Computed values

| compound | case | theory | remark | change in initial-state Ta 4f binding energy caused by the defect at one atom 3.0 Å from its centre [eV] | change in initial-state O 1s binding energy caused by the defect at one atom 3.0 Å from its centre [eV] | change in initial-state N 1s binding energy caused by the defect at one atom 3.1 Å from its centre [eV] | change in initial-state Hf 4f binding energy caused by the defect at one atom 3.2 Å from its centre [eV] | change in initial-state N 1s binding energy caused by the defect at one atom 3.2 Å from its centre [eV] | change in initial-state N 1s binding energy caused by the defect at one atom 3.4 Å from its centre [eV] |
|---|---|---|---|---|---|---|---|---|---|
| TaN(001)/m-HfO2(001)/TaN(001) stack | Al on Ta's site (0.3 Å outside the electrode's outer plane; nearest its centre are Al at 0.0 Å, O at 1.8 Å and N at 1.8 Å) in a stack | PBEsol on r2SCAN geometries | atoms' shifts narrowly missed their lab check; one small model of the interface; the stack has a lower, rebuilt form; includes a wider rearrangement of the stack | -0.03 | 0.23 | -0.44 | 0.27 | 0.02 | -0.17 |